Computed values

SbTe in Fm-3m was studied in DFT (r2SCAN), where its volume equals 31.2 Å³/atom. Within PET-OMat-S (machine-learned potential), Cl3KZr in P63/mmc is found to have a volume of 27.9 Å³/atom.